Simulation summary

Formula	Symmetry	Case	Theory	Result
Au overlayer formed on +2%-strained Pd(100) at T = 400 K and F = 2 ML s⁻¹	-	-	PBE hop and exchange barriers with kinetic Monte Carlo	fraction of atoms exchanged into the seed layer 0.5 %
ZrTe3	P21/m	(001) surface	GGA-PBE	vacuum work function 4.89 eV